DFT results

With RPBE//r2SCAN+rVV10, we obtain for the reaction N-AlMe2* + NH2 → N-AlMe(CH2)* + NH3 (hydrogen abstraction by a radical; following N-H* + AlMe3 → N-AlMe2* + CH4; the grafted Al is bonded to one N and one NH2 of the surface) on (10-10) face of AlN with all outermost Al singly NH2-terminated and all outermost N singly H-terminated (0.93 nm² cell) (remark: not checked against measurements) an overall reaction energy ΔE (isolated reactants → isolated products) of -0.53 eV, a reaction energy from isolated reactants to adsorbed products (before desorption) of -0.50 eV and a desorption energy E_des of the gaseous product of -0.03 eV.
With ωB97M-V//ωB97X-D3(BJ), we obtain for the gas-phase dissociation SiCl2(NMe3)⁻ (in loosely held pieces) → SiCl2⁻ + NMe3 (remark: not checked against measurements) a 0 K dissociation energy of 0.14 eV.
Calculations on N on Si's site next to interstitial O in diamond cubic Si in Fd-3m (charge +1, atom: Si with 1 O at 1.61 Å, 1 N at 1.93 Å and 2 Si at 2.40 Å, 1.6 Å from the defect) with PBEsol ΔSCF on r2SCAN geometries (remark: such values missed their lab check; one k-point can split like atoms by about 0.3 eV; the frozen core may make Si's shifts 10 to 20% too large; less sure, as charge may have moved towards the hole) yield a change in silicon 2p binding energy from its perfect-crystal value of 1.85 eV.
With r2SCAN-D4//ωB97X-D3(BJ), we obtain for the gas-phase dissociation GaMeI → GaMe + I (remark: not checked against measurements) a bond dissociation energy (BDE) at 0 K of 1.97 eV.